Task: estimate the r²SCAN result for Mo3ReC4 [No. 187].
Answer: shear modulus 282 GPa and Young's modulus 679 GPa

Q: What does r²SCAN give for AlSi3C3N [No. 156]?
A: The shear modulus is 177 GPa and the Young's modulus is 419 GPa.